| Crystal | Theory | Remark | Log10 of an upper bound on the high-pressure rate constant in s⁻¹ (200 °C) | Log10 of an upper bound on the high-pressure rate constant in s⁻¹ (300 °C) | Log10 of an upper bound on the high-pressure rate constant in s⁻¹ (400 °C) |
|---|---|---|---|---|---|
| gas-phase reaction Ta(NEt2)5 → Ta(NEt2)4 + NEt2 | a collision-limit estimate on ωB97M(2)//PBE0-D3(BJ) | not checked against measurements | -7.6 | -2.5 | 1.1 |